DFT results

Formula  Symmetry  Case  Method  Remark  Result
ScCu3In2O6  C2/m  +1% uniaxial strain along [010]  GGA-PBEsol  -  CBM effective mass 0.54 m0
Hf2ZrTiO8  I-42m  -  RPBE  doubtful: it includes the strain energy of another functional's geometry  formation energy from the elements -3.13 eV/atom
CoNi<sub>3</sub>Si<sub>8</sub>  Cmmm  -  LAK  doubtful: it includes the strain energy of another functional's geometry  formation energy from the elements -0.22 eV/atom
Hf<sub>4</sub>TaC<sub>5</sub>  I4/mmm  -  MACE-MPA-0 (machine-learned potential)  -  bulk modulus 306 GPa
Ca<sub>3</sub>Mn<sub>2</sub>O<sub>7</sub>  Cmcm  -1.2% [001] uniaxial strain  GGA-PBE  -  longest center-to-vertex distance in the Ca coordination polyhedron 2.697 Å; ⟨ε<sub>⊥</sub>⟩ 0.289 %
Hf3ZrSe8  -  sheet  r2SCAN meta-GGA  -  m<sub>h</sub>* (harmonic average over directions) 0.200 m0
1T-hafnium diselenide  P-3m1  +3% biaxial strain parallel to (0001)  DFT-LDA  without LO-TO splitting  highest-frequency Γ mode without LO–TO splitting 204 1/cm
SiSn  R-3m  -  r2SCAN meta-GGA  -  V/N 27.1 Å³/atom
ZrTi3O8  C222  -2.4% biaxial strain in the (100) plane  GFN1-xTB (tight binding)  doubtful  m<sub>h</sub>* (harmonic average over directions) 1.444 m0
CuInF<sub>4</sub>  C2/m  -1.6% biaxial strain parallel to (001)  PET-OMat-S+D3(BJ) (machine-learned potential)  without LO-TO splitting  highest-frequency Γ mode without LO–TO splitting 439 1/cm
Ta<sub>2</sub>VN<sub>3</sub>  P-6  -2.25% biaxial strain parallel to (0001)  DFT-LDA  doubtful  DOS near E<sub>F</sub> (about ±0.2 eV) 0.179 states/eV per atom
NaLiNb2O6  R3  at 4 GPa  GGA-PBEsol  -  V/N 11.0 Å³/atom
Sr2Pd5Cd5  P-6m2  -  rSCAN  doubtful: it includes the strain energy of another functional's geometry  formation energy from the elements -0.44 eV/atom
Tm<sub>3</sub>Co<sub>3</sub>Hg<sub>8</sub>Ga  P4/mmm  -  GGA-PBE  -  unit-cell parameter a 6.771 Å; lattice parameter c 6.747 Å
ordered Cd<sub>0.5</sub>Zn<sub>0.5</sub>Se  P3m1  -  PBE+D3(BJ)  -  CBM effective mass 0.07 m0
TiIr3O8  P2/m  -  SevenNet-0 (machine-learned potential)  -  minimum optical phonon frequency ω<sub>min</sub> at the Γ point (imaginary modes negative) -164.7 1/cm